Computed values

When an O atom (bonded to 3 Ga at 1.85 to 1.93 Å) (the lower in coupling of 2 such) in amorphous In-Ga oxide (In:Ga = 1:5) (defect-free, quenched sample 3) is calculated with HSE06 on r2SCAN geometries (remark: such values missed their lab check; a learned potential made the glass), the ¹⁷O C_Q is 6.42 MHz. We ran r²SCAN on an O atom (bonded to 1 In and 3 Zn; 2.75 Å from the defect) at interstitial H (charge -1; as H on metal; nearest metals Zn at 1.7 Å, In at 1.9 Å, In at 2.8 Å, Zn at 2.8 Å and Zn at 2.9 Å) in amorphous indium-zinc oxide (1:5 In:Zn) (remark: such values missed their lab check; a learned potential made the glass; usually not the lowest form at this charge) and found that its ¹⁷O C_Q is -3.02 MHz and its asymmetry η_Q of the quadrupole coupling tensor is 0.55. We ran r²SCAN on an O atom (bonded to 3 Ga; 3.86 Å from the defect) at an O vacancy holding one H (charge -1; as H on metal; the missing O was bonded to 3 In and 1 Ga; nearest metals Ga at 1.5 Å, In at 2.4 Å, In at 2.4 Å, In at 2.5 Å and Ga at 3.6 Å) in amorphous In-Ga oxide (In:Ga = 1:1) (remark: such values missed their lab check; a learned potential made the glass; it may ionize in a larger cell; metals trap two of the electrons, and in HSE06 such forms are almost never as stable as charge +1) and found that its ¹⁷O C_Q is 5.59 MHz and its asymmetry η_Q of the quadrupole coupling tensor is 0.24. When an O atom (bonded to 3 In and 1 Ga; 3.73 Å from the defect) at an O vacancy (charge 0; the missing O was bonded to 2 In, 1 Ga and 1 Zn; nearest metals Ga at 1.4 Å, In at 2.0 Å, In at 2.2 Å, Zn at 2.6 Å and Ga at 3.2 Å) in amorphous oxide with a metal composition of In:Ga:Zn = 3:1:1 is calculated with HSE06 on r2SCAN geometries (remark: such values missed their lab check; a learned potential made the glass; it may ionize in a larger cell), the ¹⁷O C_Q is -1.94 MHz. When an O atom (bonded to 3 Ga; 3.36 Å from the defect) at an O vacancy (charge +2; the missing O was bonded to 3 Ga; nearest metals Ga at 1.8 Å, Ga at 2.4 Å, Ga at 2.6 Å, Ga at 2.9 Å and Ga at 3.3 Å) in amorphous gallium-zinc oxide (5:1 Ga:Zn) is calculated with LAK on r2SCAN geometries (remark: such values missed their lab check; a learned potential made the glass; includes a lasting rearrangement of the glass), the ¹⁷O C_Q is 5.04 MHz. We ran HSE06 on r2SCAN geometries on an O atom (bonded to 1 In, 1 Ga and 1 Zn; to 1 In, 2 Ga and 1 Zn without the defect; 3.81 Å from the defect) at interstitial H (charge -1; as a hydroxyl; nearest metals Ga at 2.5 Å, Ga at 2.6 Å, In at 2.8 Å, Ga at 2.8 Å and Ga at 3.6 Å) in amorphous oxide with a metal composition of In:Ga:Zn = 1:4:1 (remark: such values missed their lab check; a learned potential made the glass; metals trap two of the electrons, and in HSE06 such forms are almost never as stable as charge +1; the sign means little, as η is near 1) and found that its ¹⁷O C_Q is -4.80 MHz. We ran LAK on r2SCAN geometries on an O atom (bonded to 1 In and 2 Ga; 3.03 Å from the defect) at an O vacancy holding two H (charge +2; as one H on metal and a hydroxyl; the missing O was bonded to 1 In, 1 Ga and 1 Zn; nearest metals Zn at 1.9 Å, Ga at 1.9 Å, In at 2.3 Å, Ga at 3.3 Å and In at 3.7 Å) in amorphous oxide with a metal composition of In:Ga:Zn = 3:2:1 (remark: such values missed their lab check; a learned potential made the glass) and found that its ¹⁷O C_Q is 4.10 MHz. When an O atom (bonded to 1 In, 2 Ga and 1 Zn; 3.70 Å from the defect) at an O vacancy (charge +2; the missing O was bonded to 2 Ga and 1 Zn; nearest metals Ga at 2.5 Å, Zn at 2.7 Å, Ga at 2.7 Å, Ga at 2.9 Å and Ga at 3.1 Å) in amorphous oxide with a metal composition of In:Ga:Zn = 1:2:1 is calculated with LAK on r2SCAN geometries (remark: such values missed their lab check; a learned potential made the glass), the ¹⁷O C_Q is 1.32 MHz. We ran r²SCAN on an O atom (bonded to 2 In and 2 Zn; 3.63 Å from the defect) at an O vacancy holding one H (charge -1; as H on metal; the missing O was bonded to 1 In, 1 Ga and 1 Zn; nearest metals Zn at 1.5 Å, In at 2.1 Å, Ga at 2.5 Å, Zn at 3.3 Å and Zn at 3.4 Å) in amorphous oxide with a metal composition of In:Ga:Zn = 5:1:3 (remark: such values missed their lab check; a learned potential made the glass; it may ionize in a larger cell; metals trap two of the electrons, and in HSE06 such forms are almost never as stable as charge +1) and found that its ¹⁷O C_Q is 3.95 MHz and its asymmetry η_Q of the quadrupole coupling tensor is 0.50. We ran HSE06 on r2SCAN geometries on an O atom (bonded to 4 In; 3.70 Å from the defect) at an O vacancy (charge +2; the missing O was bonded to 3 In; nearest metals In at 2.2 Å, In at 2.4 Å, In at 2.7 Å, Zn at 2.9 Å and In at 3.4 Å) in amorphous In-Zn oxide (In:Zn = 5:1) (remark: such values missed their lab check; a learned potential made the glass) and found that its ¹⁷O C_Q is 1.59 MHz. When an O atom (bonded to 1 In and 3 Zn at 1.93 to 2.19 Å) in amorphous indium-zinc oxide (1:1 In:Zn) (no defects, quench #5) is calculated with HSE06 on r2SCAN geometries (remark: such values missed their lab check; a learned potential made the glass), the ¹⁷O C_Q is 2.49 MHz. We ran r²SCAN on an O atom (neighbours Zn at 1.86 Å (which has 4 O), Ga at 2.01 Å (5 O), Zn at 2.02 Å (4 O), Zn at 2.36 Å (4 O); 2.51 Å from the defect) at interstitial H (charge -1; as H on metal; nearest metals Zn at 1.6 Å, Zn at 1.7 Å, Zn at 2.8 Å, Zn at 2.8 Å and Ga at 3.0 Å) in amorphous oxide with a metal composition of In:Ga:Zn = 2:1:3 (remark: such values missed their lab check; a learned potential made the glass; usually not the lowest form at this charge) and found that its ¹⁷O C_Q is 3.76 MHz and its asymmetry η_Q of the quadrupole coupling tensor is 0.16.